Simulation summary

We ran HSE06 hybrid DFT on the gallium-carbon pair (Ga_Al–C_N) in wurtzite aluminum nitride (space group P6_3mc) (charge 0, spin 1/2, about C1 symmetry, nucleus: Al with 3 N at 1.87 to 1.92 Å and 1 C at 1.95 Å, 1.95 Å from the atom with the most spin) and found that its quadrupole coupling eQVzz/h of ²⁷Al is 4.04 MHz, its field-gradient asymmetry η is 0.12, its net spin on the atom (in its Voronoi cell) is 0.026 electrons, its net p spin on the atom (in its PAW sphere) is 0.011 electrons and its net d spin on the atom (in its PAW sphere) is 0.008 electrons. When interstitial tantalum (Ta_i) in sapphire (alumina) (charge +2, spin 1/2, about Ci symmetry, nucleus: Al with 6 O at 1.82 to 2.02 Å, 3.71 Å from the atom with the most spin, mean of 4 alike) is calculated with r2SCAN on HSE06 geometries (remark: this charge is never the stable one), the quadrupole coupling eQVzz/h of ²⁷Al is -3.12 MHz and the net spin on the atom (in its Voronoi cell) is 0.003 electrons.